Formula, Space group, Case, Theory, Result
Mo1 Pd4, "R-3m, #166", "ε_biax = +1.5% in the (0001) plane, all other strains zero", TM, "electronic DOS in a window of about ±0.2 eV centered on the Fermi energy 1.344 states/eV per atom; strain energy Es 10.11 meV per atom; average in-plane normal stress (+ tensile, − compressive) 7.103 GPa"
Pd7Cu, Fm-3m, -, vdW-DF3-opt1, average volume per atom 14 Å³/atom
Ga1 Ir2 Sn1 Sr2, "P4mm, #99", -, MS2, electronic DOS in a window of about ±0.2 eV centered on the Fermi energy 0.531 states/eV per atom
SnGe, Cmc21, -, DFT-LDA, electronic DOS in a window of about ±0.2 eV centered on the Fermi energy 0.517 states/eV per atom; average Fermi velocity 8.237 10⁵ m/s